{"formula": "reaction MoH2Cp2* → MoH2(cyclo[CCHCHCHCH])(Cp)* + H* on Mo(111)", "xc": "optB88-vdW//rev-vdW-DF2", "remark": "the same calculation in rev-vdW-DF2 missed its lab check; an adsorbate's ring lies on the surface, and has nearly left its metal; it probably has a faster way to split; only an estimate, as no saddle converged; further bonds break past the saddle", "activation barrier from the adsorbed reactant [eV]": 1.24}